First-principles data

With GGA-PBE, we obtain for ordered Si2.5Ge0.5N4 (space group Pm) (under biaxial strain of +4.5% in the (001) plane) a lattice parameter along the a axis of 8.065 Å, a lattice constant b of 3.088 Å, a c of 7.645 Å, a ρ_calc of 3.334 g/cm3, an average nearest-neighbor distance of 1.767 Å and a shortest N nearest-neighbour distance of 1.727 Å. Calculations on Fe2CoPdNi4 (space group Pmmm) with GGA-PBEsol yield a lattice parameter along the a axis of 3.526 Å, a lattice constant b of 3.605 Å, a c of 7.052 Å, a ρ_calc of 9.483 g/cm3 and an average nearest-neighbor distance of 2.469 Å. With GGA-PBEsol, we obtain for Co3Al5 (space group Pm) (under biaxial strain of -1% in the (001) plane) a lattice parameter along the a axis of 4.230 Å, a lattice constant b of 2.736 Å, a c of 8.825 Å, a ρ_calc of 5.216 g/cm3, an average nearest-neighbor distance of 2.419 Å and a shortest Al nearest-neighbour distance of 2.364 Å. With r²SCAN, we obtain for ZrTaCSi (space group R3m) a lattice parameter along the a axis of 3.232 Å, a c of 19.93 Å, a ρ_calc of 8.632 g/cm3 and an average nearest-neighbor distance of 2.349 Å.